Calculated properties

| Formula | Case | Theory | Remark | Result |
|---|---|---|---|---|
| a-In-Zn-O (cation ratio In:Zn = 2:1) | O atom (bonded to 4 In; 3.62 Å from the defect) at an O vacancy holding one H (charge -1; as H on metal; the missing O was bonded to 3 In; nearest metals In at 1.7 Å, In at 1.9 Å, In at 2.2 Å, In at 3.3 Å and In at 3.7 Å) | LAK on r2SCAN geometries | such values missed their lab check; a learned potential made the glass; it may ionize in a larger cell; metals trap two of the electrons, and in HSE06 such forms are almost never as stable as charge +1 | ¹⁷O C_Q 2.07 MHz |
| a-In-Ga-O (cation ratio In:Ga = 1:2) | O atom (bonded to 3 Ga; 3.84 Å from the defect) at an O vacancy holding two H (charge +2; as one H on metal and a hydroxyl; the missing O was bonded to 2 Ga; nearest metals Ga at 1.8 Å, Ga at 2.0 Å, Ga at 2.7 Å, In at 3.3 Å and In at 3.5 Å) | HSE06 on r2SCAN geometries | such values missed their lab check; a learned potential made the glass | ¹⁷O C_Q 4.98 MHz |
| amorphous InGaZnO_x (In/Ga/Zn molar ratio 3/2/1) | O atom (bonded to 3 In and 1 Ga at 1.98 to 2.32 Å), undefected host, quenched structure no. 7 | r²SCAN | such values missed their lab check; a learned potential made the glass; the sign means little, as η is near 1 | ¹⁷O C_Q -2.52 MHz; η$_Q$ 0.97 |
| a-Ga-Zn-O (cation ratio Ga:Zn = 1:1) | O atom (bonded to 1 Ga and 2 Zn; 3.45 Å from the defect) at interstitial H (charge +1; as a hydroxyl; nearest metals Ga at 2.4 Å, Zn at 2.6 Å, Ga at 3.2 Å, Zn at 3.4 Å and Zn at 3.6 Å) | HSE06 on r2SCAN geometries | such values missed their lab check; a learned potential made the glass; includes a lasting rearrangement of the glass | ¹⁷O C_Q 4.40 MHz |
| a-In-Ga-O (cation ratio In:Ga = 2:1) | O atom (bonded to 2 In and 2 Ga; to 1 In and 2 Ga without the defect; 2.46 Å from the defect) at interstitial H (charge -1; as a hydroxyl; nearest metals Ga at 2.3 Å, Ga at 2.4 Å, In at 2.6 Å, In at 2.8 Å and Ga at 3.0 Å) | LAK on r2SCAN geometries | such values missed their lab check; a learned potential made the glass; it may ionize in a larger cell; metals trap two of the electrons, and in HSE06 such forms are almost never as stable as charge +1; includes a lasting rearrangement of the glass | ¹⁷O C_Q 3.91 MHz |
| amorphous InGaZnO_x (In/Ga/Zn molar ratio 2/3/1) | O atom (bonded to 1 In, 1 Ga and 1 Zn; 2.67 Å from the defect) at an O vacancy holding one H (charge +1; as H on metal; the missing O was bonded to 1 In, 2 Ga and 1 Zn; nearest metals Ga at 1.8 Å, Zn at 2.2 Å, In at 2.4 Å, Ga at 3.1 Å and Zn at 3.5 Å) | HSE06 on r2SCAN geometries | such values missed their lab check; a learned potential made the glass; includes a lasting rearrangement of the glass | ¹⁷O C_Q 5.57 MHz |
| non-crystalline Ga$_2$O$_3$ | O atom (bonded to 3 Ga; 2.89 Å from the defect) at an O vacancy holding one H (charge -1; as H on metal; the missing O was bonded to 3 Ga; nearest metals Ga at 1.9 Å, Ga at 1.9 Å, Ga at 2.0 Å, Ga at 2.6 Å and Ga at 3.2 Å) | r²SCAN | such values missed their lab check; a learned potential made the glass; metals trap two of the electrons | ¹⁷O C_Q 4.56 MHz; η$_Q$ 0.51 |
| amorphous In-Zn oxide (In:Zn = 5:1) | O atom (bonded to 3 In; to 4 In and 1 Zn without the defect; 1.53 Å from the defect) at interstitial H (charge -1; as a hydroxyl; nearest metals Zn at 2.2 Å, In at 2.4 Å, In at 2.5 Å, In at 2.7 Å and In at 3.1 Å) | HSE06 on r2SCAN geometries | such values missed their lab check; a learned potential made the glass; the structure isn't a minimum in HSE06; it may ionize in a larger cell; metals trap two of the electrons, and in HSE06 such forms are almost never as stable as charge +1; includes a lasting rearrangement of the glass | ¹⁷O C_Q -1.47 MHz |
| amorphous In-Ga-Zn oxide (In:Ga:Zn = 1:4:1) | O atom (bonded to 2 Ga and 2 Zn at 1.87 to 2.50 Å), defect-free, quenched sample 7 | r²SCAN | such values missed their lab check; a learned potential made the glass | ¹⁷O C_Q 4.45 MHz; η$_Q$ 0.42 |
| amorphous InGaZnO_x (In/Ga/Zn molar ratio 1/2/1) | O atom (bonded to 1 Ga and 2 Zn; 2.96 Å from the defect) at interstitial H (charge +1; as a hydroxyl; nearest metals Ga at 2.4 Å, Ga at 2.5 Å, In at 2.6 Å, Ga at 2.7 Å and In at 3.0 Å) | r²SCAN | such values missed their lab check; a learned potential made the glass | ¹⁷O C_Q 4.52 MHz; η$_Q$ 0.81 |
| a-Ga-Zn-O (cation ratio Ga:Zn = 1:5) | O atom (bonded to 1 Ga and 3 Zn; 2.86 Å from the defect) at an O vacancy holding one H (charge +1; as H on metal; the missing O was bonded to 1 Ga and 2 Zn; nearest metals Zn at 1.7 Å, Zn at 1.9 Å, Ga at 2.4 Å, Zn at 2.8 Å and Zn at 2.8 Å) | HSE06 on r2SCAN geometries | such values missed their lab check; a learned potential made the glass | ¹⁷O C_Q -3.33 MHz |
| a-In-Ga-O (cation ratio In:Ga = 1:5) | O atom (bonded to 1 In and 2 Ga; 3.89 Å from the defect) at interstitial H (charge -1; as a hydroxyl; nearest metals Ga at 2.6 Å, Ga at 2.7 Å, Ga at 2.8 Å, Ga at 2.9 Å and Ga at 3.0 Å) | HSE06 on r2SCAN geometries | such values missed their lab check; a learned potential made the glass; metals trap two of the electrons, and in HSE06 such forms are almost never as stable as charge +1; includes a lasting rearrangement of the glass | ¹⁷O C_Q 5.94 MHz |
| a-Ga-Zn-O (cation ratio Ga:Zn = 2:1) | O atom (bonded to 1 Ga and 2 Zn; 3.45 Å from the defect) at an O vacancy with one H 3.5 Å away (charge -1; as H on metal; the missing O was bonded to 2 Ga and 1 Zn; the metals nearest to the vacant site are Ga at 1.3 Å, Ga at 1.8 Å, Zn at 2.1 Å, Ga at 3.2 Å and Ga at 3.5 Å) | r²SCAN | such values missed their lab check; a learned potential made the glass; metals trap two of the electrons; the sign means little, as η is near 1 | ¹⁷O C_Q 3.90 MHz; η$_Q$ 1 |
| amorphous In-Ga-Zn oxide (In:Ga:Zn = 2:1:3) | O atom (bonded to 1 In, 1 Ga and 2 Zn; 3.45 Å from the defect) at an O vacancy (charge +2; the missing O was bonded to 2 In and 1 Zn; nearest metals Zn at 2.3 Å, In at 2.3 Å, In at 2.8 Å, In at 3.1 Å and In at 3.2 Å) | LAK on r2SCAN geometries | such values missed their lab check; a learned potential made the glass | ¹⁷O C_Q 1.85 MHz |
| non-crystalline InGaZnO$_4$ | O atom (bonded to 3 In and 1 Ga; 3.23 Å from the defect) at an O vacancy with one H 2.3 Å away (charge -1; as H on metal; the missing O was bonded to 3 In and 1 Ga; the metals nearest to the vacant site are In at 1.9 Å, In at 1.9 Å, Ga at 2.1 Å, In at 2.6 Å and Ga at 3.6 Å) | LAK on r2SCAN geometries | such values missed their lab check; a learned potential made the glass; it may ionize in a larger cell; metals trap two of the electrons, and in HSE06 such forms are almost never as stable as charge +1 | ¹⁷O C_Q 3.48 MHz |
| a-Ga-Zn-O (cation ratio Ga:Zn = 5:1) | O atom (bonded to 2 Ga and 1 Zn; 3.30 Å from the defect) at an O vacancy holding two H (charge 0; as two H on metals; the missing O was bonded to 3 Ga; nearest metals Ga at 1.7 Å, Ga at 1.9 Å, Ga at 2.1 Å, Zn at 2.9 Å and Ga at 3.0 Å) | HSE06 on r2SCAN geometries | such values missed their lab check; a learned potential made the glass | ¹⁷O C_Q 4.86 MHz |
| amorphous In-Ga-Zn oxide (In:Ga:Zn = 1:3:2) | O atom (neighbours Ga at 1.93 Å (which has 4 O), Ga at 1.93 Å (4 O), Zn at 1.99 Å (4 O), Zn at 2.16 Å (4 O); 1.76 Å from the defect) at an O vacancy (charge +2; the missing O was bonded to 1 In, 1 Ga and 2 Zn; nearest metals Ga at 2.0 Å, Zn at 2.1 Å, Zn at 2.5 Å, In at 2.7 Å and Ga at 3.5 Å) | LAK on r2SCAN geometries | such values missed their lab check; a learned potential made the glass; includes a lasting rearrangement of the glass | ¹⁷O C_Q -3.49 MHz; η$_Q$ 0.80 |
| amorphous InGaZnO_x (In/Ga/Zn molar ratio 3/1/1) | O atom (bonded to 2 In and 1 Zn; 3.83 Å from the defect) at interstitial H (charge -1; as a hydroxyl; nearest metals Zn at 2.4 Å, In at 2.6 Å, Ga at 2.6 Å, In at 2.7 Å and In at 2.9 Å) | LAK on r2SCAN geometries | such values missed their lab check; a learned potential made the glass; metals trap two of the electrons, and in HSE06 such forms are almost never as stable as charge +1; includes a lasting rearrangement of the glass | ¹⁷O C_Q 3.61 MHz |
| amorphous In-Ga-Zn oxide (In:Ga:Zn = 10:1:1) | O atom (bonded to 3 In and 1 Zn; 3.85 Å from the defect) at interstitial H (charge -1; as H on metal; nearest metals In at 1.7 Å, In at 2.0 Å, In at 3.1 Å, In at 3.5 Å and Ga at 3.7 Å) | HSE06 on r2SCAN geometries | such values missed their lab check; a learned potential made the glass; usually not the lowest form at this charge | ¹⁷O C_Q 2.00 MHz |
| a-Ga-Zn-O (cation ratio Ga:Zn = 1:2) | O atom (bonded to 4 Zn; 2.47 Å from the defect) at an O vacancy holding two H (charge 0; as two H on metals; the missing O was bonded to 1 Ga and 3 Zn; nearest metals Zn at 2.0 Å, Ga at 2.2 Å, Zn at 2.3 Å, Zn at 2.3 Å and Ga at 3.3 Å) | r²SCAN | such values missed their lab check; a learned potential made the glass | ¹⁷O C_Q -1.50 MHz; η$_Q$ 0.70 |
| a-In-Zn-O (cation ratio In:Zn = 1:3) | O atom (of a hydroxyl; neighbours Zn at 1.94 Å (which has 4 O), In at 2.06 Å (6 O); H at 0.999 Å; 1.0 Å from the defect) at interstitial H (charge +1; as a hydroxyl; nearest metals Zn at 2.3 Å, Zn at 2.5 Å, In at 2.6 Å, In at 2.9 Å and Zn at 2.9 Å) | LAK on r2SCAN geometries | such values missed their lab check; a learned potential made the glass; includes a lasting rearrangement of the glass | ¹⁷O C_Q -5.36 MHz; η$_Q$ 0.72 |
| amorphous InGaZnO_x (In/Ga/Zn molar ratio 4/1/1) | O atom (bonded to 2 In and 1 Zn; 3.60 Å from the defect) at interstitial H (charge -1; as H on metal; nearest metals Zn at 1.6 Å, In at 1.9 Å, Ga at 2.8 Å, In at 2.9 Å and Ga at 3.0 Å) | r²SCAN | such values missed their lab check; a learned potential made the glass; usually not the lowest form at this charge; includes a lasting rearrangement of the glass | ¹⁷O C_Q 5.65 MHz; η$_Q$ 0.80 |